Calculated properties

A Cl atom (bonded to Si; one of 3 alike) of intact adsorbed SiCl4 on amorphous HfO<sub>2</sub> bearing 6.7 fluorine atoms per square nanometer (surface concentration Γ = 0.84 nm⁻²) was studied in r²SCAN on r²SCAN+rVV10 geometries (remark: one small patch, and a learned potential made the glass; the surface is metastable, as it has a lower form; at best metastable, as a reacted form is lower), where its net Bader charge of the chlorine atom in the ground state equals -0.72 e, its final-state partial charge on Cl from Bader analysis, including the charge of the core hole equals 0.05 e, its gain in QTAIM electron population of the adsorbate due to the core hole (exaggerates the charge transfer) equals 0.07 and its range of initial-state Cl 2p3/2 core-level shifts among like atoms (max − min) equals 0.28 eV. Within r²SCAN on r²SCAN+rVV10 geometries, a Cl atom (bonded to Si; one of 2 alike) of intact adsorbed SiMeCl3 on Ir(111)-(2×2) with 0.25 ML of O in fcc sites (surface concentration Γ = 0.98 nm⁻²) (remark: at best metastable, as a reacted form is lower; the hole is probably overscreened in this small cell; a charge-transfer final state, so the main line may lie higher) is found to have a final-state partial charge on Cl from Bader analysis, including the charge of the core hole of -0.07 e and a gain in QTAIM electron population of the adsorbate due to the core hole (exaggerates the charge transfer) of 0.45. A substitutional magnesium impurity at the silicon site next to a substitutional chlorine impurity at the carbon site in 4H-SiC (4H polytype, charge -1, on the C site with 4 Si at 1.88 to 1.90 Å and the Si site with 4 C at 1.88 to 1.89 Å, atom: Cl with 3 Si at 2.20 to 2.60 Å and 1 Mg at 2.30 Å, part of the defect) was studied in DFT-r2SCAN, where its net Bader charge on Cl in the ground state equals -0.92 e. Within r²SCAN on r²SCAN+rVV10 geometries, a Cl atom (bonded to 4 Ta of the surface; one of 2 alike) of the adsorbed product of the step TiCl3* → TiCl2* + Cl* (earlier: TiCl4 dissociates at its bond to Cl) on Ta(110) (clean surface) (surface concentration Γ = 0.81 nm⁻²) (remark: may be in another magnetic state; the product may have lower forms) is found to have a net Bader charge of the chlorine atom in the ground state of -0.74 e, a final-state partial charge on Cl from Bader analysis, including the charge of the core hole of -0.18 e and a gain in QTAIM electron population of the adsorbate due to the core hole (exaggerates the charge transfer) of 0.49.